Computed values

Formula; Case; Theory; Remark; ω_harm [1/cm]; Harmonic wavenumber with deuterium substituted for hydrogen [1/cm]
Q³ α-cristobalite SiO2(101) surface (4.9 SiOH nm⁻²); "band of the O-H stretch of weakly hydrogen-bonded OH bonded to Si (the higher in wavenumber of 2 such; one mode per cell) at the reacting site before the step O-HfBr3* + H → O-HfBr2* + HBr (earlier: HfBr4 binds at O-H and loses Br as HBr), cell area 1.6 nm²"; r²SCAN+rVV10; such values missed their lab check in r2SCAN+rVV10; 3757; 2736